TaMnIr₂ (Pmmm, No. 47), at 6 GPa
functional: DFT (PBEsol)
remark: not the ground state
mean atomic volume: 13.9 A^3/atom

InSc4N5 (I4/m), -1.5% biaxial strain in the (001) plane
functional: PET-OMat-S (machine-learned potential)
mean atomic volume: 11.6 A^3/atom

HfCuCd (P6̄2m, No. 189)
functional: DFT (PBEsol)
mean atomic volume: 17.2 A^3/atom

BaMgCu (P4/nmm)
functional: hybrid DFT (HSE06)
remark: doubtful: it includes the strain energy of another functional's geometry
formation energy per atom: -0.04 eV atom⁻¹

Bi₃S₄ (C2/m, No. 12)
functional: DFT (LDA)
computed electronic band gap: 0.00 eV

Ca4Zr3O10 (I4/mmm)
functional: DFT (r2SCAN)
reciprocal of the direction-averaged inverse hole effective mass: 1.426 m0

PdAuAl₂ (P4/mmm, No. 123)
functional: DFT (LDA)
computed electronic band gap: 0.00 eV

TaW5Cr (Fmm2)
functional: DFT (PBEsol)
Debye temperature from elastic constants: 367.6 K

SrRuTeO₆ (P312, No. 149)
functional: DFT (r2SCAN)
highest spin moment of any atom: 1.531 μ_B

Bi₃In₃ZrTe₈ (R3̄m, No. 166)
functional: r2SCANh
computed electronic band gap: 0.45 eV

Rb₂NaZnF₆ (Fm3̄m, No. 225)
functional: DFT (r2SCAN)
Debye temperature from elastic constants: 324.6 K

MnAl6 (Cmcm)
functional: vdW-DF-cx
near-Fermi-level density of states (DOS, window half-width ≈ 0.4 eV): 0.332 states/eV per atom

Cd7STe6 (R3m)
functional: Stillinger-Weber (force field)
VRH shear modulus G: 21.66 GPa
E_VRH: 55.99 GPa
elastic stiffness coefficient c11: 76.01 GPa
elastic stiffness coefficient c12: 30.83 GPa
elastic stiffness coefficient c13: 27.90 GPa
elastic stiffness coefficient c33: 79.34 GPa

ordered Zr₀.₅Ti₀.₅SiSe (P4mm, No. 99)
functional: PBEsol+SOC
computed electronic band gap: 0.00 eV

ordered Cd₀.₅Hg₀.₅S₀.₅Se₀.₅ (P3m1, No. 156)
functional: MACE-MPA-0 (machine-learned potential)
remark: without LO-TO splitting
highest phonon wavenumber at q = 0 (without LO–TO splitting): 223 1/cm

InGaAlSb3 (Cm)
functional: GW (G0W0 from r2SCAN)
remark: doubtful: the k-mesh, or the interpolation on it, may be too coarse
computed electronic band gap: 1.15 eV

Sc₃Au₂In (P4/mmm, No. 123)
functional: DFT (r2SCAN)
B0: 96 GPa

VCrB₂ (Amm2, No. 38), +1.5% biaxial strain in the (001) plane
functional: DFT (r2SCAN)
unit-cell parameter a: 2.971 Å
lattice parameter b: 3.018 Å
unit-cell parameter c: 7.844 Å
density: 5.881 g/cm3
average nearest-neighbor distance ⟨dNN⟩: 2.003 Å
shortest center-to-vertex distance in the Cr coordination polyhedron: 2.213 Å

Mn4NiIr3 (I4/mmm)
functional: MACE-MPA-0 (machine-learned potential)
VRH shear modulus G: 75.80 GPa
E_VRH: 203.0 GPa
elastic stiffness coefficient c11: 374.8 GPa
elastic stiffness coefficient c12: 67.14 GPa
elastic stiffness coefficient c13: 192.9 GPa
elastic stiffness coefficient c33: 235.2 GPa

MgNbOsAl (F4̄3m, No. 216)
functional: DFT (LDA)
min. optical phonon freq. at Γ (imag. as negative): 174.5 1/cm

Mn₄Ni₅ (I4/mmm, No. 139)
functional: DFT (PBEsol)
remark: not the ground state
isotropic aggregate VS: 3.351 km s⁻¹
Debye temperature from elastic constants: 497.9 K

Ba₂NiPtO₆ (P3m1, No. 156)
functional: DFT (PBEsol)
average electron effective mass: 2.10 m0

C15 NbCo₂, +3% uniaxial strain along [001]
functional: DFT (LDA)
near-Fermi-level density of states (DOS, window half-width ≈ 0.2 eV): 1.536 states/eV per atom
E_strained − E_unstrained: 9.181 meV atom⁻¹
axial stress under uniaxial loading (tensile positive): 7.947 GPa

In₃GaN₃Sb (P3m1, No. 156), +0.5% uniaxial strain along [0001]
functional: rev-vdW-DF2
mean atomic volume: 18.7 A^3/atom

MgCoNi₂B (P4/mmm, No. 123)
functional: MGGAC
remark: doubtful: the average over energy may be far from the value at the Fermi level itself, and can even change the other way
near-Fermi-level density of states (DOS, window half-width ≈ 0.2 eV): 0.338 states/eV per atom

Na₂NiH₄ (I4/mmm, No. 139)
functional: DFT (r2SCAN)
formation energy per atom: -0.23 eV atom⁻¹

KBaTeF (P4/nmm)
functional: LMBJ
average electron effective mass: 0.67 m0

NbSnPtS₆ (P3m1, No. 156), at 1 GPa
functional: r2SCAN+rVV10
mean atomic volume: 20.0 A^3/atom

Cu₂CdSiTe₄ (Ama2, No. 40)
functional: PBEsol+D3(BJ)
reciprocal of the direction-averaged inverse hole effective mass: 0.157 m0

HfTa3Nb3C7 (R3m)
functional: GAM
remark: doubtful: it includes the strain energy of another functional's geometry
formation energy per atom: -0.08 eV atom⁻¹

ZrSn2PtSe8 (P2/m), at 4 GPa
functional: optB88-vdW
computed electronic band gap: 0.00 eV

CaSnCl₄ (C2/m, No. 12), +2.4% biaxial strain in the (100) plane
functional: r2SCAN+rVV10
unit-cell parameter a: 13.23 Å
lattice parameter b: 4.230 Å
unit-cell parameter c: 7.438 Å
density: 2.877 g/cm3
average nearest-neighbor distance ⟨dNN⟩: 2.781 Å
shortest center-to-vertex distance in the Ca coordination polyhedron: 2.756 Å